Task: estimate the r2SCAN+rVV10 result for AcBe2SeBr5 (space group P-42_1m).
Answer: formation energy -1.57 eV atom⁻¹

Q: What does r2SCAN give for BaPd2Bi2 (space group P21/m)?
A: The formation energy is -0.70 eV atom⁻¹.

Task: estimate the r2SCAN+rVV10 result for NiSnO2(OH)2 (space group Pc).
Answer: formation energy -1.40 eV atom⁻¹

Q: What does HSE06 give for ordered Na1.5Li0.5WO4 (space group R-3m)?
A: The formation energy is -2.17 eV atom⁻¹.

Task: estimate the r2SCAN result for EuPaO4 (space group I4_1/amd).
Answer: formation energy -3.74 eV atom⁻¹

Q: What does r2SCAN give for alpha-AgSbS2 (space group C2/c)?
A: The formation energy is -0.26 eV atom⁻¹.
Measurements on AgSbS2 (phase not stated) find a formation enthalpy of -103 kJ/mol (298 K, EMF).

Task: estimate the r2SCAN result for LiSrNiF6 (space group C2/c).
Answer: formation energy -3.00 eV atom⁻¹

Task: estimate the r2SCAN result for K2SeS2 (space group P2_1).
Answer: formation energy -0.94 eV atom⁻¹